| Formula | Space group | Case | Theory | Result | observed |
|---|---|---|---|---|---|
| OsScP | P-62m, hexagonal | - | DFT-r2SCAN | ΔE<sub>f</sub> -1.09 eV atom⁻¹ | - |
| tetragonal Mn2Sb | P4/nmm | - | DFT-r2SCAN | ΔE<sub>f</sub> -0.17 eV atom⁻¹ | formation enthalpy = -7.8 kcal/mol (298 K) |
| PtC<sub>6</sub>N<sub>4</sub>H<sub>12</sub>Cl<sub>2</sub> | P-1, triclinic | - | r2SCAN+rVV10 | volumetric mass density 2.54 g/cm3; formation energy with respect to competing phases 294 meV atom⁻¹; E<sub>coh</sub> per atom 4.22 eV atom⁻¹ | - |
| NbHfGe | Pnma, orthorhombic | (2 1 0) surface plane | DFT-r2SCAN | γ<sub>surf</sub> 2.02 J/m^2 | - |